Calculated properties

## the gas-phase dissociative electron attachment e⁻ + Mo(C4H6)(CO) → Mo(CO)⁻ + 1,3-C4H6, ligand: butadiene
B2GP-PLYP-D3(BJ)//ωB97X-D3(BJ) results
remark: not checked against measurements; a ground state's spin is unsure
thermochemical threshold at 0 K: 2.59 eV

## Si(100)-(2×1), with one Cl on each dimer atom, reaction Cl* + B2H6 → H* + B2H5Cl, 1.18 nm² cell
r2SCAN+rVV10 results
H–Si bond length of the newly formed bond in the product: 1.49 Å

## short-circuited Pt(111)/wurtzite Al$_{0.67}$Sc$_{0.33}$N(0001)/Pt(111) capacitor, 8 cation planes thick, ordered alloy with zigzag chains of the rarer cation, fcc Pt strained to fit the film, abrupt single-domain model, with 1/3 N removed for each outermost cation at its top interface, at the bottom electrode
RPBE on r2SCAN+rVV10 geometries results
remark: the same calculation in r2SCAN+rVV10 missed its lab check; a band edge may be pinned at the Fermi level; includes any change in the interface's bonding
electron barrier change ΔΦ$_{n}$ upon polarization switching (away from the electrode minus toward it): -0.55 eV

## ferroelectric orthorhombic hafnium oxide, diffusion of O-site N via O vacancies, path: the lowest for long-range travel along one line, charge +1
r2SCAN results
remark: a rival form or path lies close; not checked against measurements
lowest principal component of the activation elastic dipole tensor, transition state minus the orientation average of the ground state (positive if the crystal expands): -12.3 eV
middle eigenvalue of ΔP = P$_{saddle}$ − ⟨P$_{ground}$ state⟩, with ⟨ ⟩ the average over orientations (positive for lattice expansion): 8.5 eV
largest eigenvalue of ΔP$_{ij}$ = P$_{ij}$(saddle) − ⟨P$_{ij}$(ground state)⟩ averaged over orientations (positive for lattice expansion): 12.1 eV

## amorphous In-Ga-Zn-O (In:Ga:Zn = 2:3:1), O atom (bonded to 2 In, 1 Ga and 1 Zn; 2.92 Å from the defect) at interstitial H (charge -1; as a hydroxyl; nearest metals Zn at 2.4 Å, In at 2.5 Å, In at 2.5 Å, In at 2.6 Å and In at 2.9 Å)
LAK on r2SCAN geometries results
remark: such values missed their lab check; a learned potential made the glass; metals trap two of the electrons, and in HSE06 such forms are almost never as stable as charge +1; includes a lasting rearrangement of the glass
nuclear quadrupole coupling constant C_Q of ¹⁷O: 1.68 MHz

## β-LiAl (space group Fd-3m), r2SCAN structure
LAK results
ρλ at constant λ: 53.6 ×10⁻¹⁶ Ω m²

## normal-density SiO$_{2}$ continuous random network generated by bond switching, one CH4 molecule, static structure, most stable location in one simulation box, center-to-nearest-atom distance in undisturbed glass: 3.34 Å, shortest contact: H···O 2.93 Å
r2SCAN+rVV10 results
remark: the glass is a bond-switching model
sum of the net Bader charges of the molecule's atoms: 0.00 e
max. bond length (molecule): 1.093 Å
maximum host-atom displacement: 0.03 Å
distortion energy of the glass matrix: 0.00 eV

## gaseous ZnEt(NiPr2)⁺, doublet, cation of: (diisopropylamido)(ethyl)zinc
ωB97X-D3(BJ) results
ZPVE: 7.081 eV

## carbon-depositing step CCN* → CN* + C* on silicon-terminated Mo$_{3}$Si(110)
optB88-vdW//rev-vdW-DF2 results
remark: the same calculation in rev-vdW-DF2 missed its lab check
reaction barrier measured from the adsorbed reactant: 1.63 eV

## fcc Ir(111) / Si-terminated fluorite NiSi2(111) junction, from bottom to top, interface supercell of 13:7 surface cells, strain no more than 1.4%, close-packed rows 5° off those of the crystal before
r2SCAN + Landauer transport results
remark: this method missed its lab check on sharp joins of pure metals; an idealized interface
specific resistance (resistance × area): 2.46 fΩ m²
⟨R⟩ for electrons impinging from the bottom Ir lead: 84.7 %
R̄ for electrons incident from the upper NiSi$_{2}$: 54.2 %
Landauer conductance per unit area: 0.2823 ×10¹⁵ S/m²

## amorphous In-Ga-Zn-O (In:Ga:Zn = 3:1:2), O atom (bonded to 3 In and 1 Zn; 3.67 Å from the defect) at an O vacancy holding one H (charge -1; as H on metal; the missing O was bonded to 3 In and 1 Zn; nearest metals In at 1.7 Å, In at 2.1 Å, In at 2.5 Å, In at 2.7 Å and Zn at 3.7 Å)
LAK on r2SCAN geometries results
remark: such values missed their lab check; a learned potential made the glass; it may ionize in a larger cell; metals trap two of the electrons, and in HSE06 such forms are almost never as stable as charge +1
nuclear quadrupole coupling constant C_Q of ¹⁷O: -2.57 MHz

## gaseous AlMe2(SiH3)
PBE0-D3(BJ) results
permanent dipole moment: 1.33 D
E$_{HOMO}$: -7.12 eV
calculated ΔE$_{HOMO}$-LUMO: 5.72 eV
zero-point vibrational energy: 248.3 kJ mol⁻¹
standard absolute molar entropy, 298 K: 398 J/(mol K)
calculated harmonic wavenumber of the strongest IR absorption band: 740 cm^-1

## electron-impact fragmentation of GaH(NH$_{2}$)$_{2}$ gas into the cation Ga(NH$_{2}$)$_{2}$⁺ and the atomic anion H⁻
PBE0-D3(BJ)//ωB97X-D3(BJ) results
remark: not checked against measurements
thermochemical threshold at 0 K: 9.45 eV

## gaseous RuCl(CO)⁺, triplet, cation of: carbonylchlororuthenium
B2GP-PLYP-D3(BJ)//ωB97X-D3(BJ) results
quintet–triplet electronic energy gap (E$_{Q}$ − E$_{T}$): 0.25 eV

## Sr-substituted Pbca HfO$_{2}$ (antipolar orthorhombic), Sr/(all cations) = 9.38%, compensating O vacancy site fraction = 4.69%, fully relaxed, single Hf$_{29}$Sr$_{3}$O$_{61}$ SQS
r2SCAN+rVV10 results
remark: not checked against measurements
pseudocubic lattice parameter, shortest axis: 5.026 Å
second-longest pseudocubic lattice parameter: 5.136 Å
largest of the three pseudocubic cell lengths: 5.259 Å

## interstitial H in amorphous In-Zn oxide (In:Zn = 2:1), charge -1, as a hydroxyl whose O is bonded to In at 2.19 Å, In at 2.28 Å, In at 2.32 Å, with the next O 2.09 Å from H
r2SCAN results
remark: a learned potential made the glass; this method's wavenumbers just missed their lab check
harmonic wavenumber of the O–H stretching mode: 3540 cm^-1
bond length d(O-H): 0.978 Å
net atomic charge of H from Bader analysis: 0.59 e

## Ti/C co-substituted wurtzite AlN (8.33% of cation sites Ti, 8.33% of anion sites C), fully relaxed, single Al$_{44}$Ti$_{4}$C$_{4}$N$_{44}$ SQS, single domain
HSE06 results
remark: not checked against measurements
elastic constant C$_{11}$: 385 GPa
elastic constant C$_{12}$: 145 GPa
elastic constant C$_{13}$: 119 GPa
elastic constant C$_{33}$: 328 GPa
elastic constant C$_{44}$: 118 GPa

## an isolated pair of neutral Ti and Ga atoms, lowest electronic state found, relative to the separate atoms
scalar-relativistic ωB97M-V results
remark: not checked against measurements
E$_{int}$ at R = 0.25 Å: 7473.7 eV
E$_{int}$ at R = 0.3 Å: 4834.8 eV
E$_{int}$ at R = 0.35 Å: 3307.9 eV
E$_{int}$ at R = 0.4 Å: 2364.7 eV
E$_{int}$ at R = 0.45 Å: 1674.6 eV
E$_{int}$ at R = 0.5 Å: 1183.3 eV

## slab model of the tetragonal Hf$_{0.5}$Zr$_{0.5}$O$_{2}$ (110) surface (P42/nmc, free-standing, 6 cation layers), indexed on a 3.6 × 3.6 × 5.2 Å cell, Hf and Zr in alternate planes, at +3% biaxial strain, bare, held to its symmetry
PBEsol on r2SCAN+rVV10 geometries results
remark: not checked against measurements; keeps its phase only while its symmetry is held
surface energy γ (mean of both faces, relative to the equally strained crystal): 2.03 J m⁻²
excess energy over the strain-free bulk monoclinic polymorph (P21/c): 773.4 meV per cation
absolute vacuum-level difference between the two surfaces: 0.00 eV

## amorphous Ta2O5 with 4.7 OH per nm², reaction MoOCl4 → MoOCl3* + Cl* (with one of the surface's O pulled off it and onto the Mo), 1.27 nm² cell
HSE06-D3(BJ)//r2SCAN+rVV10 results
remark: not checked against measurements; one patch of a glass that a learned potential made; other bonds change too; the slab has a lower form
ΔE, separated reactants → adsorbed products: -2.23 eV

## a-Ga-Zn-O (cation ratio Ga:Zn = 1:5), O atom (bonded to 1 Ga and 3 Zn; 2.90 Å from the defect) at interstitial H (charge -1; as H on metal; nearest metals Zn at 1.7 Å, Zn at 2.0 Å, Zn at 2.2 Å, Zn at 3.0 Å and Ga at 3.2 Å)
LAK on r2SCAN geometries results
remark: such values missed their lab check; a learned potential made the glass; usually not the lowest form at this charge
nuclear quadrupole coupling constant C_Q of ¹⁷O: 2.14 MHz

## single W atom on freestanding graphene containing a V6 pore (one missing hexagon), as adsorbed
r2SCAN+rVV10 results
remark: the spin state depends on the k-mesh
local magnetic moment on the W atom from Hirshfeld partitioning: 2.66 Bohr magnetons
spin moment of the whole cell (N↑ − N↓): 2 Bohr magnetons

## carbon at the coincidence-lattice interface of molybdenum (110) with the titanium-terminated (111) face of TiN, areal solute density 1/0.98 nm⁻², commensurate 14:13 surface cells, θ = 0.8°, ε(TiN) = 0.2%, -2.7%
r2SCAN results
remark: not checked against measurements; an idealized interface, with no sites tried inside the TiN
E$_{seg}$^FS, interstitial solute from bulk Mo to the Mo fracture surface (negative = bound): -1.58 eV

## hcp Ru(0001) / 7 atomic planes of Ta-terminated rock-salt TaN(111) / 3 atomic planes of hcp Ru(0001) / fcc Cu(111) junction, listed from the bottom up, matched at 12:9:12:13 surface cells, strained by up to 1.4%, each crystal's close-packed rows turned from the last one's by 30° then 30° then 16°
r2SCAN + Landauer transport results
remark: this method missed its lab check on sharp joins of pure metals; an idealized interface; a lower structure may exist
specific resistance (resistance × area): 2.13 fΩ m²
⟨R⟩ for electrons impinging from the bottom Ru lead: 79.8 %
average reflection probability R for electrons incident from the upper Cu side: 68.6 %
Landauer conductance per unit area: 0.3489 ×10¹⁵ S/m²